DFT results

r²SCAN gives an O atom (bonded to 1 In and 2 Ga; 3.46 Å from the defect) at an O vacancy holding one H (charge -1; as H on metal; the missing O was bonded to 4 In; nearest metals In at 1.9 Å, In at 2.0 Å, In at 2.5 Å, In at 2.7 Å and Ga at 3.6 Å) in amorphous InGaZnO4 of low density (5.53 g/cm³) (remark: not checked against measurements; a learned potential made the glass; metals trap two of the electrons, and in HSE06 such forms are almost never as stable as charge +1; includes a lasting rearrangement of the glass; without the cell's charged background, about 0.2 eV higher per unit of positive charge; with the core hole its sign may differ) an initial-state O 1s core-level binding energy shift relative to the O average in the defect-free film of 0.46 eV and an initial-state oxygen 1s core-electron binding energy minus that of the same atom without the defect of -0.17 eV.
r²SCAN gives an O atom (bonded to 1 In and 3 Zn; 2.53 Å from the defect) at an O vacancy (charge +2; the missing O was bonded to 1 In and 3 Zn; nearest metals Zn at 2.0 Å, In at 2.3 Å, Zn at 2.4 Å, Zn at 2.5 Å and In at 3.6 Å) in a-InGaZnO (In:Ga:Zn = 5:1:6) (remark: not checked against measurements; a learned potential made the glass; without the cell's charged background, about 0.2 eV higher per unit of positive charge; with the core hole its sign may differ) an initial-state O 1s core-level binding energy shift relative to the O average in the defect-free film of 0.58 eV and an initial-state oxygen 1s core-electron binding energy minus that of the same atom without the defect of 0.64 eV.
r²SCAN gives an O atom (bonded to 3 Ga; 2.60 Å from the defect) at an O vacancy holding one H (charge -1; as H on metal; the missing O was bonded to 2 Ga and 2 Zn; nearest metals Ga at 1.1 Å, Ga at 1.7 Å, Zn at 2.5 Å, Ga at 3.2 Å and Zn at 3.4 Å) in Ga-Zn-O in the amorphous phase (Ga:Zn at. ratio 2:1) (remark: not checked against measurements; a learned potential made the glass; metals trap two of the electrons, and in HSE06 such forms are almost never as stable as charge +1; includes a lasting rearrangement of the glass; without the cell's charged background, about 0.2 eV higher per unit of positive charge; with the core hole its sign may differ) an initial-state O 1s core-level binding energy shift relative to the O average in the defect-free film of 0.07 eV and an initial-state oxygen 1s core-electron binding energy minus that of the same atom without the defect of -0.35 eV.
r²SCAN gives an O atom (bonded to 2 In, 1 Ga and 1 Zn; 3.96 Å from the defect) at interstitial H (charge -1; as H on metal; nearest metals In at 1.8 Å, In at 2.1 Å, Ga at 2.9 Å, In at 3.6 Å and In at 3.7 Å) in a-InGaZnO (In:Ga:Zn = 10:1:1) (remark: not checked against measurements; a learned potential made the glass; usually not the lowest form at this charge; without the cell's charged background, about 0.2 eV higher per unit of positive charge; with the core hole its sign may differ) an initial-state O 1s core-level binding energy shift relative to the O average in the defect-free film of 0.12 eV and an initial-state oxygen 1s core-electron binding energy minus that of the same atom without the defect of -0.08 eV.
r²SCAN gives an O atom (of a hydroxyl; neighbours Zn at 2.08 Å (which has 5 O), Zn at 2.10 Å (4 O), In at 2.35 Å (3 O); H at 0.969 Å; 0.97 Å from the defect) at interstitial H (charge -1; as a hydroxyl; nearest metals Zn at 2.3 Å, Zn at 2.5 Å, Zn at 2.6 Å, In at 2.9 Å and Zn at 2.9 Å) in amorphous In-Ga-Zn oxide (In:Ga:Zn = 1:1:2) (remark: not checked against measurements; a learned potential made the glass; it may ionize in a larger cell; metals trap two of the electrons, and in HSE06 such forms are almost never as stable as charge +1; includes a lasting rearrangement of the glass; without the cell's charged background, about 0.2 eV higher per unit of positive charge; with the core hole its sign may differ) an initial-state O 1s core-level binding energy shift relative to the O average in the defect-free film of 0.72 eV and an initial-state oxygen 1s core-electron binding energy minus that of the same atom without the defect of 0.84 eV.
r²SCAN predicts that an O atom (neighbours Zn at 2.00 Å (which has 4 O), In at 2.09 Å (5 O), In at 2.21 Å (6 O), Zn at 2.33 Å (5 O)) in amorphous In-Zn oxide (In:Zn = 1:2) (defect-free, quenched sample 1) (remark: not checked against measurements; a learned potential made the glass) has an initial-state O 1s core-level binding energy shift relative to the O average in the defect-free film of -0.23 eV.
r²SCAN predicts that an O atom (bonded to 1 In and 2 Ga; 3.15 Å from the defect) at an O vacancy holding one H (charge +1; as H on metal; the missing O was bonded to 1 In and 2 Ga; nearest metals Ga at 1.7 Å, In at 2.2 Å, Ga at 2.8 Å, In at 3.4 Å and Ga at 3.6 Å) in In-Ga-O in the amorphous phase (In:Ga at. ratio 1:1) (remark: not checked against measurements; a learned potential made the glass; includes a lasting rearrangement of the glass; without the cell's charged background, about 0.2 eV higher per unit of positive charge; with the core hole its sign may differ) has an initial-state O 1s core-level binding energy shift relative to the O average in the defect-free film of -0.02 eV and an initial-state oxygen 1s core-electron binding energy minus that of the same atom without the defect of -0.16 eV.
r²SCAN gives an O atom (bonded to 2 In and 2 Zn; 2.97 Å from the defect) at an O vacancy holding two H (charge 0; as two H on metals; the missing O was bonded to 3 In and 1 Zn; nearest metals Zn at 1.9 Å, In at 2.1 Å, In at 2.2 Å, In at 2.7 Å and Zn at 3.2 Å) in amorphous In-Zn oxide (In:Zn = 1:1) (remark: not checked against measurements; a learned potential made the glass; with the core hole its sign may differ) an initial-state O 1s core-level binding energy shift relative to the O average in the defect-free film of 0.10 eV and an initial-state oxygen 1s core-electron binding energy minus that of the same atom without the defect of 0.00 eV.
r²SCAN gives an O atom (bonded to 2 In and 1 Zn; 3.52 Å from the defect) at an O vacancy holding one H (charge -1; as H on metal; the missing O was bonded to 2 In and 1 Zn; nearest metals Ga at 1.1 Å, Zn at 1.8 Å, Zn at 2.0 Å, In at 3.3 Å and Zn at 3.4 Å) in a-InGaZnO (In:Ga:Zn = 3:1:1) (remark: not checked against measurements; a learned potential made the glass; it may ionize in a larger cell; metals trap two of the electrons, and in HSE06 such forms are almost never as stable as charge +1; without the cell's charged background, about 0.2 eV higher per unit of positive charge; with the core hole its sign may differ) an initial-state O 1s core-level binding energy shift relative to the O average in the defect-free film of -0.35 eV and an initial-state oxygen 1s core-electron binding energy minus that of the same atom without the defect of 0.07 eV.
r²SCAN predicts that an O atom (neighbours Zn at 1.95 Å (which has 4 O), Zn at 1.96 Å (4 O), Zn at 2.06 Å (4 O), Zn at 2.10 Å (4 O)) in In-Zn-O in the amorphous phase (In:Zn at. ratio 1:5) (defect-free, quenched sample 2) (remark: not checked against measurements; a learned potential made the glass) has an initial-state O 1s core-level binding energy shift relative to the O average in the defect-free film of 0.38 eV.
r²SCAN gives an O atom (bonded to 2 In and 1 Zn; 3.52 Å from the defect) at an O vacancy (charge 0; the missing O was bonded to 3 In and 1 Zn; nearest metals In at 1.8 Å, In at 2.0 Å, Zn at 2.1 Å, In at 2.6 Å and Ga at 3.3 Å) in a-InGaZnO (In:Ga:Zn = 2:1:1) (remark: not checked against measurements; a learned potential made the glass; with the core hole its sign may differ) an initial-state O 1s core-level binding energy shift relative to the O average in the defect-free film of -0.44 eV and an initial-state oxygen 1s core-electron binding energy minus that of the same atom without the defect of 0.24 eV.
r²SCAN predicts that an O atom (bonded to 2 In, 1 Ga and 1 Zn; 3.08 Å from the defect) at interstitial H (charge -1; as H on metal; nearest metals In at 1.8 Å, Zn at 1.8 Å, Ga at 2.8 Å, In at 2.9 Å and Zn at 3.0 Å) in a-InGaZnO (In:Ga:Zn = 4:2:3) (remark: not checked against measurements; a learned potential made the glass; usually not the lowest form at this charge; without the cell's charged background, about 0.2 eV higher per unit of positive charge; with the core hole its sign may differ) has an initial-state O 1s core-level binding energy shift relative to the O average in the defect-free film of 0.18 eV and an initial-state oxygen 1s core-electron binding energy minus that of the same atom without the defect of -0.27 eV.
r²SCAN predicts that an O atom (bonded to 1 Ga and 2 Zn; 3.47 Å from the defect) at interstitial H (charge -1; as a hydroxyl; nearest metals Zn at 2.5 Å, Zn at 2.7 Å, Zn at 2.8 Å, Ga at 2.9 Å and Ga at 3.0 Å) in Ga-Zn-O in the amorphous phase (Ga:Zn at. ratio 1:2) (remark: not checked against measurements; a learned potential made the glass; it may ionize in a larger cell; metals trap two of the electrons, and in HSE06 such forms are almost never as stable as charge +1; without the cell's charged background, about 0.2 eV higher per unit of positive charge; with the core hole its sign may differ) has an initial-state O 1s core-level binding energy shift relative to the O average in the defect-free film of -0.65 eV and an initial-state oxygen 1s core-electron binding energy minus that of the same atom without the defect of -0.15 eV.
PBEsol on r2SCAN geometries gives the model's only O atom bonded to two Hf and two Ta in the amorphous HfO2 in a stack of TaN(001)/a-HfO2/TaN(001) MIM structure with 4.8 added oxygen atoms per nm² (remark: atoms' shifts narrowly missed their lab check; one small model of the interface; the stack has a lower, rebuilt form; the shift's zero is unsure by a few tenths of an eV) an initial-state O 1s binding-energy shift (relative to the mean line 3 to 5.5 Å from the metal in the amorphous HfO2) of 0.27 eV.
r²SCAN gives an O atom (bonded to 1 In and 2 Ga; 2.67 Å from the defect) at an O vacancy holding one H (charge +1; as H on metal; the missing O was bonded to 3 Ga; nearest metals Ga at 1.8 Å, Ga at 1.8 Å, Ga at 2.2 Å, Ga at 3.5 Å and Ga at 3.9 Å) in In-Ga-O in the amorphous phase (In:Ga at. ratio 1:5) (remark: not checked against measurements; a learned potential made the glass; without the cell's charged background, about 0.2 eV higher per unit of positive charge; with the core hole its sign may differ) an initial-state O 1s core-level binding energy shift relative to the O average in the defect-free film of 0.19 eV and an initial-state oxygen 1s core-electron binding energy minus that of the same atom without the defect of 0.24 eV.
r²SCAN predicts that an O atom (bonded to 4 Zn; 3.24 Å from the defect) at interstitial H (charge -1; as a hydroxyl; nearest metals Zn at 2.5 Å, Zn at 2.5 Å, Zn at 2.6 Å, Zn at 2.6 Å and Zn at 3.1 Å) in Ga-Zn-O in the amorphous phase (Ga:Zn at. ratio 1:5) (remark: not checked against measurements; a learned potential made the glass; metals trap two of the electrons, and in HSE06 such forms are almost never as stable as charge +1; includes a lasting rearrangement of the glass; without the cell's charged background, about 0.2 eV higher per unit of positive charge; with the core hole its sign may differ) has an initial-state O 1s core-level binding energy shift relative to the O average in the defect-free film of 0.25 eV and an initial-state oxygen 1s core-electron binding energy minus that of the same atom without the defect of 0.15 eV.
r²SCAN gives an O atom (bonded to 1 In and 2 Ga; to 1 In and 3 Ga without the defect; 3.13 Å from the defect) at interstitial H (charge +1; as a hydroxyl; nearest metals In at 2.7 Å, Ga at 2.9 Å, In at 2.9 Å, Ga at 3.2 Å and Ga at 3.3 Å) in amorphous In-Ga-Zn oxide (In:Ga:Zn = 1:2:1) (remark: not checked against measurements; a learned potential made the glass; includes a lasting rearrangement of the glass; without the cell's charged background, about 0.2 eV higher per unit of positive charge; with the core hole its sign may differ) an initial-state O 1s core-level binding energy shift relative to the O average in the defect-free film of -0.31 eV and an initial-state oxygen 1s core-electron binding energy minus that of the same atom without the defect of -0.08 eV.
r²SCAN predicts that an O atom (bonded to 3 In and 1 Zn; 2.76 Å from the defect) at interstitial H (charge -1; as H on metal; nearest metals In at 1.8 Å, In at 2.1 Å, Zn at 2.6 Å, Ga at 3.1 Å and In at 3.2 Å) in amorphous In-Ga-Zn oxide (In:Ga:Zn = 3:1:2) (remark: not checked against measurements; a learned potential made the glass; usually not the lowest form at this charge; without the cell's charged background, about 0.2 eV higher per unit of positive charge; with the core hole its sign may differ) has an initial-state O 1s core-level binding energy shift relative to the O average in the defect-free film of 0.11 eV and an initial-state oxygen 1s core-electron binding energy minus that of the same atom without the defect of 0.25 eV.
r²SCAN predicts that an O atom (of a hydroxyl; neighbours Zn at 2.10 Å (which has 5 O), In at 2.23 Å (5 O), Ga at 2.30 Å (4 O); H at 0.970 Å; 0.97 Å from the defect) at interstitial H (charge -1; as a hydroxyl; nearest metals Zn at 2.5 Å, Ga at 2.5 Å, In at 2.7 Å, Ga at 2.8 Å and Ga at 2.8 Å) in a-InGaZnO (In:Ga:Zn = 2:2:1) (remark: not checked against measurements; a learned potential made the glass; metals trap two of the electrons, and in HSE06 such forms are almost never as stable as charge +1; without the cell's charged background, about 0.2 eV higher per unit of positive charge; with the core hole its sign may differ) has an initial-state O 1s core-level binding energy shift relative to the O average in the defect-free film of 0.71 eV and an initial-state oxygen 1s core-electron binding energy minus that of the same atom without the defect of -0.25 eV.
r²SCAN predicts that an O atom (bonded to 3 In and 1 Zn; 3.89 Å from the defect) at an O vacancy holding one H (charge +1; as H on metal; the missing O was bonded to 4 In; nearest metals In at 2.2 Å, In at 2.3 Å, In at 2.5 Å, In at 2.7 Å and Zn at 2.9 Å) in In-Zn-O in the amorphous phase (In:Zn at. ratio 5:1) (remark: not checked against measurements; a learned potential made the glass; without the cell's charged background, about 0.2 eV higher per unit of positive charge; with the core hole its sign may differ) has an initial-state O 1s core-level binding energy shift relative to the O average in the defect-free film of -0.53 eV and an initial-state oxygen 1s core-electron binding energy minus that of the same atom without the defect of -0.03 eV.
r²SCAN predicts that an O atom (bonded to 3 Ga; to 1 In and 2 Ga without the defect; 2.35 Å from the defect) at an O vacancy holding one H (charge +1; as H on metal; the missing O was bonded to 4 Ga; nearest metals Ga at 1.8 Å, Ga at 2.0 Å, Ga at 2.2 Å, Ga at 2.2 Å and Ga at 3.3 Å) in In-Ga-O in the amorphous phase (In:Ga at. ratio 1:2) (remark: not checked against measurements; a learned potential made the glass; without the cell's charged background, about 0.2 eV higher per unit of positive charge; with the core hole its sign may differ) has an initial-state O 1s core-level binding energy shift relative to the O average in the defect-free film of 0.19 eV and an initial-state oxygen 1s core-electron binding energy minus that of the same atom without the defect of 0.15 eV.
r²SCAN gives an O atom (bonded to 1 In, 1 Ga and 1 Zn; 4.00 Å from the defect) at interstitial H (charge +1; as a hydroxyl; nearest metals In at 2.6 Å, Zn at 2.6 Å, In at 2.6 Å, In at 2.6 Å and In at 2.7 Å) in a-InGaZnO (In:Ga:Zn = 5:1:3) (remark: not checked against measurements; a learned potential made the glass; without the cell's charged background, about 0.2 eV higher per unit of positive charge; with the core hole its sign may differ) an initial-state O 1s core-level binding energy shift relative to the O average in the defect-free film of -0.04 eV and an initial-state oxygen 1s core-electron binding energy minus that of the same atom without the defect of -0.06 eV.